Calculated properties

## Hf4CN3 in Pm-3m
r²SCAN results
perceptual lightness L*: 92
CIE a*: -10
b* value: 33
colour coordinate C* (CIELAB): 35

## Fe₂MnGa in I4/mmm
r²SCAN results
perceptual lightness L*: 80
CIE a*: 3
b* value: 2
colour coordinate C* (CIELAB): 3